How well do first-principles methods describe hcp Sr?

Lattice constant a. Calculations give 4.179 Å with PBEsol, 4.249 Å with PBE and 4.287 Å with r2SCAN. Measurements give 4.32 Å (hcp, higher-temperature allotrope) and 4.28 Å (β, hP2, above 213 °C).

Density. Calculations give 2.55 g/cm³ with r2SCAN, 2.78 g/cm³ with PBEsol and 2.633 g/cm³ with PBE. In the lab it is 2.55 g/cm³ (hcp, 521 K, X-ray) and 2.543 g/cm³ (hcp, 688 K).

Lattice constant c. Calculations give 7.068 Å with PBE, 6.912 Å with PBEsol and 7.168 Å with r2SCAN. In the lab it is 7.06 Å (hcp, higher-temperature allotrope) and 7.05 Å (β (hcp), phase stable above 486 K).